Relaxed structures from a DFT study of the reaction SiCl3CH3(g) → SiCl2CH3* + Cl* (dissociative adsorption) at the two atoms of one dimer (bare Si and bare Si) on otherwise H-covered 3C-SiC(001)-2×1

They can include metastable forms and reference structures, such as a clean host or a free molecule. Learned potentials proposed many of the starting structures, and made any amorphous part.

A slab (C49Cl3H33Si65), relaxed in r2SCAN+rVV10 with the first 48 atoms held:
150
Lattice="12.311 0 0 0 12.311 0 0 0 27.5" pbc="T T F"
H 1.539 1.739 6
H 4.617 1.739 6
H 7.694 1.739 6
H 10.772 1.739 6
H 1.539 4.416 6
H 4.617 4.416 6
H 7.694 4.416 6
H 10.772 4.416 6
H 1.539 7.895 6
H 4.617 7.895 6
H 7.694 7.895 6
H 10.772 7.895 6
H 1.539 10.572 6
H 4.617 10.572 6
H 7.694 10.572 6
H 10.772 10.572 6
Si 1.539 1.21 7.393
Si 4.617 1.21 7.393
Si 7.694 1.21 7.393
Si 10.772 1.21 7.393
Si 1.539 4.946 7.393
Si 4.617 4.946 7.393
Si 7.694 4.946 7.393
Si 10.772 4.946 7.393
Si 1.539 7.365 7.393
Si 4.617 7.365 7.393
Si 7.694 7.365 7.393
Si 10.772 7.365 7.393
Si 1.539 11.101 7.393
Si 4.617 11.101 7.393
Si 7.694 11.101 7.393
Si 10.772 11.101 7.393
C 0 1.539 8.399
C 3.078 1.539 8.399
C 6.156 1.539 8.399
C 9.233 1.539 8.399
C 0 4.617 8.399
C 3.078 4.617 8.399
C 6.156 4.617 8.399
C 9.233 4.617 8.399
C 0 7.694 8.399
C 3.078 7.694 8.399
C 6.156 7.694 8.399
C 9.233 7.694 8.399
C 0 10.772 8.399
C 3.078 10.772 8.399
C 6.156 10.772 8.399
C 9.233 10.772 8.399
Si 3.091 0 9.527
Si 6.144 0 9.525
Si 9.247 0 9.526
Si 12.3 0 9.525
Si 3.089 3.078 9.457
Si 6.143 3.078 9.456
Si 9.244 3.078 9.458
Si 12.298 3.077 9.455
Si 3.09 6.155 9.527
Si 6.147 6.155 9.527
Si 9.25 6.155 9.527
Si 12.298 6.155 9.527
Si 3.089 9.233 9.457
Si 6.143 9.233 9.455
Si 9.244 9.233 9.457
Si 12.298 9.234 9.455
C 1.538 3.077 10.534
C 7.687 3.078 10.534
C 1.538 9.234 10.534
C 7.686 9.233 10.533
C 1.54 0 10.576
C 4.618 0 10.63
C 7.694 0 10.572
C 10.775 0 10.625
C 4.618 3.079 10.589
C 10.773 3.076 10.584
C 1.539 6.155 10.575
C 4.62 6.155 10.631
C 7.697 6.155 10.577
C 10.775 6.155 10.628
C 4.618 9.232 10.588
C 10.773 9.235 10.584
Si 1.539 1.552 11.624
Si 7.697 1.552 11.62
Si 1.534 4.603 11.622
Si 7.732 4.606 11.629
Si 1.533 7.708 11.622
Si 7.732 7.705 11.627
Si 1.539 10.759 11.623
Si 7.697 10.76 11.619
Si 4.619 1.552 11.72
Si 10.773 1.551 11.713
Si 4.612 4.605 11.718
Si 10.768 4.602 11.72
Si 4.611 7.706 11.717
Si 10.768 7.708 11.719
Si 4.619 10.759 11.719
Si 10.774 10.76 11.713
C 0.02 1.546 12.76
C 3.059 1.546 12.761
C 6.18 1.547 12.76
C 9.215 1.541 12.752
C 0.018 4.61 12.762
C 3.056 4.607 12.754
C 6.165 4.607 12.784
C 9.219 4.602 12.753
C 0.018 7.701 12.762
C 3.056 7.703 12.754
C 6.165 7.704 12.783
C 9.218 7.708 12.75
C 0.02 10.765 12.76
C 3.059 10.765 12.761
C 6.18 10.765 12.76
C 9.215 10.771 12.752
Si 6.734 6.156 13.608
Si 0.348 0 13.788
Si 2.73 0 13.789
Si 6.51 0.001 13.788
Si 8.891 0.001 13.782
Si 0.347 3.079 13.806
Si 2.728 3.078 13.804
Si 6.529 3.065 13.818
Si 8.912 3.08 13.796
Si 0.336 6.155 13.794
Si 2.714 6.155 13.768
Si 0.347 9.232 13.805
Si 2.729 9.232 13.804
Si 6.528 9.246 13.813
Si 8.912 9.23 13.79
Si 9.073 6.154 13.971
H 3.439 -0.001 15.095
H 5.798 -0.001 15.093
H 9.6 -0.001 15.088
H 11.953 0 15.096
H 3.453 3.087 15.102
H 5.799 3.052 15.112
H 9.633 3.063 15.093
H 11.951 3.076 15.112
H 3.406 6.155 15.078
H 11.986 6.156 15.122
H 3.455 9.224 15.101
H 9.626 9.244 15.093
H 11.95 9.234 15.111
H 5.804 9.262 15.112
Cl 5.73 6.197 15.996
H 9.028 7.34 16.631
H 7.812 8.448 17.322
Cl 8.029 4.287 17.473
C 8.341 7.504 17.465
Si 7.162 6.111 17.551
H 8.903 7.548 18.4
Cl 5.984 6.223 19.207

A slab (C49Cl3H33Si65), relaxed in r2SCAN+rVV10 with the first 48 atoms held:
150
Lattice="12.311 0 0 0 12.311 0 0 0 27.5" pbc="T T F"
H 1.539 1.739 6
H 4.617 1.739 6
H 7.694 1.739 6
H 10.772 1.739 6
H 1.539 4.416 6
H 4.617 4.416 6
H 7.694 4.416 6
H 10.772 4.416 6
H 1.539 7.895 6
H 4.617 7.895 6
H 7.694 7.895 6
H 10.772 7.895 6
H 1.539 10.572 6
H 4.617 10.572 6
H 7.694 10.572 6
H 10.772 10.572 6
Si 1.539 1.21 7.393
Si 4.617 1.21 7.393
Si 7.694 1.21 7.393
Si 10.772 1.21 7.393
Si 1.539 4.946 7.393
Si 4.617 4.946 7.393
Si 7.694 4.946 7.393
Si 10.772 4.946 7.393
Si 1.539 7.365 7.393
Si 4.617 7.365 7.393
Si 7.694 7.365 7.393
Si 10.772 7.365 7.393
Si 1.539 11.101 7.393
Si 4.617 11.101 7.393
Si 7.694 11.101 7.393
Si 10.772 11.101 7.393
C 0 1.539 8.399
C 3.078 1.539 8.399
C 6.156 1.539 8.399
C 9.233 1.539 8.399
C 0 4.617 8.399
C 3.078 4.617 8.399
C 6.156 4.617 8.399
C 9.233 4.617 8.399
C 0 7.694 8.399
C 3.078 7.694 8.399
C 6.156 7.694 8.399
C 9.233 7.694 8.399
C 0 10.772 8.399
C 3.078 10.772 8.399
C 6.156 10.772 8.399
C 9.233 10.772 8.399
Si 3.09 0 9.527
Si 6.142 0 9.527
Si 9.245 0 9.526
Si 12.299 0 9.527
Si 3.091 3.078 9.458
Si 6.143 3.079 9.458
Si 9.246 3.077 9.454
Si 12.302 3.077 9.456
Si 3.09 6.155 9.529
Si 6.135 6.155 9.526
Si 9.242 6.155 9.525
Si 12.301 6.155 9.524
Si 3.09 9.233 9.457
Si 6.143 9.233 9.458
Si 9.247 9.234 9.454
Si 12.302 9.234 9.456
C 1.54 3.078 10.536
C 7.702 3.076 10.532
C 1.54 9.233 10.535
C 7.702 9.236 10.531
C 1.539 0 10.576
C 4.615 0 10.627
C 7.695 0 10.573
C 10.771 0 10.628
C 4.616 3.08 10.591
C 10.773 3.076 10.583
C 1.538 6.155 10.575
C 4.612 6.155 10.632
C 7.689 6.155 10.573
C 10.77 6.155 10.624
C 4.615 9.232 10.59
C 10.773 9.235 10.583
Si 1.54 1.552 11.625
Si 7.693 1.55 11.623
Si 1.541 4.605 11.626
Si 7.648 4.602 11.621
Si 1.54 7.706 11.625
Si 7.649 7.708 11.618
Si 1.54 10.759 11.625
Si 7.694 10.761 11.622
Si 4.617 1.552 11.719
Si 10.771 1.551 11.718
Si 4.616 4.607 11.733
Si 10.782 4.601 11.705
Si 4.615 7.704 11.73
Si 10.782 7.709 11.704
Si 4.616 10.76 11.718
Si 10.772 10.76 11.718
C 0.019 1.545 12.759
C 3.057 1.546 12.762
C 6.176 1.542 12.756
C 9.211 1.546 12.757
C 0.017 4.607 12.752
C 3.049 4.616 12.773
C 6.174 4.604 12.766
C 9.23 4.602 12.765
C 0.017 7.704 12.752
C 3.049 7.695 12.772
C 6.174 7.708 12.758
C 9.231 7.709 12.764
C 0.019 10.766 12.759
C 3.058 10.765 12.763
C 6.176 10.771 12.754
C 9.212 10.763 12.761
Si 8.64 6.155 13.532
Si 0.348 0 13.79
Si 2.73 0.001 13.792
Si 6.502 0.001 13.787
Si 8.883 0 13.789
Si 0.347 3.077 13.804
Si 2.728 3.078 13.812
Si 6.484 3.077 13.809
Si 8.867 3.065 13.815
Si 0.312 6.155 13.783
Si 2.716 6.156 13.815
Si 0.345 9.233 13.803
Si 2.727 9.232 13.811
Si 6.483 9.233 13.797
Si 8.863 9.242 13.813
Si 6.311 6.16 13.998
H 11.8 6.156 15.032
H 3.437 0 15.098
H 9.596 0.001 15.093
H 3.441 3.074 15.114
H 5.78 3.067 15.113
H 9.608 3.058 15.099
H 11.935 3.082 15.102
H 3.391 6.16 15.134
H 3.44 9.232 15.115
H 5.776 9.241 15.103
H 9.584 9.239 15.111
H 11.929 9.228 15.099
H 5.793 12.308 15.092
H 11.948 12.31 15.094
H 6.085 7.433 16.82
Cl 8.012 4.646 17.301
Cl 4.716 4.533 17.657
C 6.297 7.301 17.884
H 7.235 7.801 18.129
Si 6.409 5.506 18.245
H 5.492 7.746 18.472
Cl 6.656 5.189 20.248
